First-principles data

r2SCAN (VASP) run on oxygen on Rh_ML/Pt(111) exposed to 7 L O₂ at 600 K finished: adsorption energy of the last-adsorbed oxygen atoms = -2.70 eV, adsorption energy averaged over all adsorbed O atoms = -2.68 eV
r2SCAN (our DFT code, on VASP's structure, cells: 2) run on As-on-Si defect in atomic layer 5 (site 4, next to 4 Si atoms) of the Si/amorphous Ti₀.₅₀Si₀.₅₀ junction, sample 14 finished: energy change on segregation from the bulk = -0.36 eV, electron injection barrier shift = -0.774 eV
HSE06 (our DFT code, free layers: 2, k points: 16, layers: 4) run on oxygen on Ta(110) at -2% strain finished: energy of adsorption of oxygen at 1/4 ML surface coverage = -4.99 eV, Φ(1/4 ML) − Φ(clean) = -0.51 eV
r2SCAN (our DFT code, four layers) run on oxygen on Pt(111) at +7% strain finished: differential adsorption energy of oxygen on going from 1/2 to 1 monolayer = -0.41 eV